DFT results

Q: What does GGA-PBEsol give for Cd2Zn2S3Se (Pmm2) (remark: doubtful)?
A: The direction-averaged optical dielectric constant is 6.652, the directionally averaged lattice thermal conductivity κL at 300 K is 9.094 W/(m K), the orientation-averaged phonon thermal conductivity at 300 K for isotopically pure material is 9.433 W/(m K) and the n∞ (orientational average) is 2.579.